Simulation summary

According to r2SCAN molecular dynamics, a recoiling O atom in HfO2 (monoclinic baddeleyite structure, axes a < b < c, β = 99°, bonded to 3 Hf, 192-atom cell at 0 K, kicked about 3° off the line of one of its bonds, away from that neighbour, 33° from pointing at a bonded neighbour, 112° from the c axis, on a line that passes 1.0 Å from the O atom 2.3 Å ahead, one trajectory after a recoil of 29.7 eV) has an instantaneous KE of the primary recoil (t = 312.86 fs) of 0.17 eV and an instantaneous KE of the primary recoil (t = 470.36 fs) of 0.03 eV.